First-principles data

| formula | space group | system | theory | remark | relative energy vs. R3m ordering [meV per atom] |
|---|---|---|---|---|---|
| PtCu3RuTa | Cm, #8 | Cm ordering, 42% unlike pairs | BLYP | doubtful: it includes the strain energy of another functional's geometry | -0.055 |
| NbAg3SeTe3 | R3m, #160 | Cm ordering, 50% unlike pairs | r2SCAN | - | 0.002 |
| SrRaSTe | P21/m, #11 | Pm ordering, 50% unlike pairs | r2SCAN | - | -2.753 |
| AlGa3N3P | Ima2, #46 | - | HSE06 | doubtful: it includes the strain energy of another functional's geometry | 18.94 |